DFT results

We ran LDA+U on ilmenite NiTiO3 (R-3) and found that its computed widest gap near the Fermi level is 2.516 eV and its computed gap between filled and empty levels is 2.516 eV.

In experiments on WO3 (P21/c), the band gap is 2.8 eV (approximate). When monoclinic WO3 (P21/c) is calculated with PBE0, the computed widest gap near the Fermi level is 3.713 eV and the computed gap between filled and empty levels is 3.713 eV.

We ran DFT-r2SCAN on a substitutional O impurity at the N site (O_N) (next to 2 Hf and 4 Zr) in ordered Hf0.75Zr0.25N (P4/mmm) (1 out of 16) and found that its lattice constant a is 3.203 Å, its lattice constant c is 9.071 Å, its mean distance from the doped site to its 6 nearest neighbours is 2.331 Å and its change in volume per atom is 0.052 %.

We ran DFT-PBEsol on a substitutional N impurity at the O site (N_O) (4-fold site) in magnesium cadmium tin oxide (MgCdSn2O6) (R3) (doped with 16.7% nitrogen) (remark: doubtful) and found that its largest spin moment on one atom is 0.511 μB.

When a (10-10) surface slab of indium nitride (InN) (roughly 12 angstroms thick) is calculated with DFT-PBE, the electron affinity is 4.87 eV.

When an atomically thin sheet of Sr2CuO2I2 (I4/mmm) (2 monolayers) is calculated with DFT (LDA), the work function is 6.32 eV.

We ran PBE+D3(BJ) on SnSSe (P3m1) and found that its lattice constant a is 3.755 Å, its lattice constant c is 11.80 Å, its density is 5.292 g/cm³, its mean distance to the nearest neighbour is 2.644 Å and its mean spacing of the layers is 5.902 Å.

We ran DFT-r2SCAN on the (110) surface of B2 ZrRu (Pm-3m) (13.7 Å film) and found that its computed band gap is 0.00 eV.

When a (100) surface slab of Pt-Pd compound Pt2Pd3 (parent-cubic {211} orientation, thickness of about 8 Å, with replacement of the outermost palladium by nickel) is calculated with DFT-PBE, the magnetic moment is 0.41 μB/atom.

When the (11-20) face of Ga3PAsSb (P3m1) (4.1 Å thick layer) is calculated with DFT-PBE, the ionization potential is 5.19 eV.

We ran DFT-PBE on L10 PdAu (P4/mmm) and found that its elastic Debye temperature is 218.1 K.

When ordered Hf0.5Zr0.5N (P-6m2) is calculated with PET-OMat-S (machine-learned potential), the elastic constant C44 is 113.5 GPa.

We ran DFT (LDA) on a neutral Se-on-Mo antisite in TiMoS2Se2 (P3m1) (24-atom cell) and found that its density of states within about 0.4 eV of the Fermi level is 0.454 states/eV per atom.

When the (010) face of orthorhombic Mo2C (6.1 Å thick layer) is calculated with DFT-PBE, the surface energy is 3.01 J/m2.

We ran DFT (LDA) on the (110) face of W (9.0 Å thick layer) and found that its density of states within about 0.2 eV of the Fermi level is 0.776 states/eV per atom.

Experimentally, BaS (cubic, Fm-3m) has an ionisation energy of 4.9 eV (298 K, photoelectric threshold). When the (110) face of rock-salt BaS (Fm-3m) (20.2 Å thick layer) is calculated with DFT-PBE, the ionization potential is 3.80 eV.

We ran SevenNet-0 (machine-learned potential) on Al4BSb2As3 (Imm2) and found that its shear modulus (Hill average) is 28.58 GPa, its Young's modulus (Hill average) is 75.62 GPa, its highest zone-centre vibration of the computed cell is 586.5 cm⁻¹, its energy of mixing from Al4BSb5 and Al4BAs5 in the Imm2 structure is -3.805 meV/atom, its Poisson's ratio (Hill average) is 0.323 and its Vickers hardness (empirical estimate) is 4.316 GPa.

When Cd3Zn2S2Se3 (Cm) is calculated with DFT-PBE, the formation energy is -0.66 eV/atom.

We ran WC on the (11-20) surface of MgCdZnTe3 (P3m1) (6.8 Å film) and found that its ionization potential is 5.47 eV.

When Ga2AlAs2Sb (Imm2) is calculated with DFT-PBE, the lattice constant a is 4.183 Å, the lattice constant b is 4.190 Å and the lattice constant c is 17.70 Å.

When Cd3Hg2Se2Te3 (R3m) is calculated with DFT-PBEsol, the formation energy is -0.32 eV/atom.

When a neutral vacancy on the N sublattice (V_N) (next to 4 In and 2 Y) in yttrium scandium indium nitride (Y3ScIn2N6) (Pmmm) (24-atom simulation cell, with respect to the elemental phases) is calculated with DFT (LDA) (remark: doubtful: it includes the strain energy of another functional's geometry), the formation energy is 1.99 eV.

We ran rVV10 on the (100) face of hafnium niobium nitride (Hf3NbN4) (C2/m) (15.5 Å thick layer) and found that its work function is 4.32 eV.

When the (0001) surface of hcp Ru (P63/mmc) (17.2 Å film) is calculated with DFT (LDA) (remark: doubtful: it includes the strain energy of another functional's geometry), the surface energy is 3.35 J/m2.

When the (11-20) face of Ga3Al2PAs4 (R3m) (6.0 Å thick layer) is calculated with DFT-PBE, the ionization potential is 5.23 eV.

We ran DFT-r2SCAN on yttrium scandium aluminum nitride (YSc4AlN6) (C2/m) and found that its hole mass (harmonic mean over directions) is 0.394 m_e and its energy of mixing from YSc5N6 and YAl5N6 in the C2/m structure is 63.87 meV/atom.

When a neutral vacancy on the Si sublattice (V_Si) (site 3 of 4) in ordered Ge0.3Si0.7 (C2) (30-atom supercell) is calculated with DFT-r2SCAN, the mean outward shift of the defect site's first shell of neighbours is -0.190 Å and the largest shift of a host atom is 0.274 Å.

When a (001) surface slab of Rh-Co compound RhCo (~8 Å thick ({10-11} of the parent hexagonal lattice), outermost Co replaced by Pt) is calculated with DFT-PBE, the computed band gap is 0.00 eV.

We ran DFT-HSE06 on an atomically thin sheet of ordered MoS1.5Te0.5 (P21/m) (1 layer thick) and found that its computed band gap is 2.06 eV.

When the (010) face of SnGe2C3 (Imm2) (10.0 Å slab, dangling bonds saturated with H) is calculated with DFT-PBEsol, the ionization potential is 4.28 eV.

We ran DFT-PBE on a substitutional S impurity at the N site (S_N) in Hf4CN3 (Pm-3m) (1 out of 12) and found that its lattice constant a is 4.607 Å, its mean distance from the doped site to its 6 nearest neighbours is 2.457 Å and its change in volume per atom is 2.923 %.

We ran DFT-PBEsol on the (110) surface of HfTiGe2Si2 (F222) (8.6 Å film) and found that its density of states within about 0.2 eV of the Fermi level is 0.622 states/eV per atom.